compound  space group  case  functional  result
cubic intermetallic ScRuNiSn  F-43m  -  HSE06  lowest ω_opt(Γ) (< 0 if imaginary) 150.1 cm^-1
trigonal Si5C  P3m1  -  HSEsol  lowest ω_opt(Γ) (< 0 if imaginary) 104.8 cm^-1
orthorhombic MgZnSiO4  Imma  -  PBEsol  lowest ω_opt(Γ) (< 0 if imaginary) 158.6 cm^-1; ⟨ε∞⟩ 3.565; average lattice thermal conductivity at 300 K 14.61 W m⁻¹ K⁻¹; mean κ_lat of the monoisotopic crystal at T = 300 K 14.96 W m⁻¹ K⁻¹; n∞ (orientational average) 1.888
hexagonal Al5C3N  P63mc  (0001) plane strained biaxially by +2%, remaining dimensions unchanged  r2SCAN  lowest ω_opt(Γ) (< 0 if imaginary) 83.88 cm^-1; ⟨ε∞⟩ 6.623; n∞ (orientational average) 2.574